First-principles data

r²SCAN+SOC gives the (100) surface of BaGa2Si2Sr2 in Immm, No. 71 (10.4 Å thin film) a work function of 3.09 eV.